Within r2SCAN+rVV10 with HSE06 band edges, the cubic Li$_2$Se(110)/tetragonal CuInS$_2$(101) heterojunction is found to have a valence-band edge of the film above that of the substrate of -0.697 eV and a conduction-band edge of the film above that of the substrate of 1.79 eV.